First-principles data

Compound  Symmetry  Case  Method  Remark  Result
clean p(2×2)-reconstructed Si<sub>0.5</sub>Ge<sub>0.5</sub>(100) surface with asymmetric dimers  -  C atom (bonded to H and 2 C; C-C 1.38 to 1.43 Å) of intact adsorbed Ru(EtCp)2, adsorbed at a surface density of 0.82 × 10¹⁴ per cm²  r2SCAN ΔSCF on r2SCAN+rVV10 geometries  its lab check passed, but had no case like this; one random arrangement of the alloy; partly dissociated, with a bond stretched by over 18%; less sure, as electrons probably drifted into a level that the hole pulls down  core-level C 1s binding energy (from the vacuum level of the adsorbate-free surface, calibrated to one measured line) 289.09 eV
(111)-oriented germanium in which every top surface atom carries one H atom  -  etch step (*Ge)2GeBr2 + HBr(g) → (*Ge)GeBr3 + *GeH (HBr breaking the Ge-Ge back bond; once the site has reacted with 1 HBr), periodic slab with a lateral area of 1.25 nm²  rev-vdW-DF2//r2SCAN+rVV10  r2SCAN+rVV10 missed its lab check on barriers  activation barrier (from the adsorbed state) 1.52 eV; transition-state energy (relative to the separated reactants) 1.24 eV; reverse barrier 1.40 eV
ScAl  Pm-3m  Be migration by the vacancy mechanism, on Al's site, paired with a vacancy of Al  r2SCAN  -  Bader charge of Be (in the lowest state) -1.20 e; magnetic moment of Be (in the lowest state) 0 μB; relaxation volume (in the lowest state) -10.0 Å³; shortest Be-Sc distance (in the lowest state) 2.79 Å; shortest Be-Al distance (in the lowest state) 3.36 Å
gas-phase addition WOF4 + SiCl(CH3)3 → W(Si(CH3)3(O))ClF4  -  -  ωB97X-D3(BJ)  -  Hirshfeld charge on the W in the product 0.89 e; Hirshfeld charge on the Si in the product 0.47 e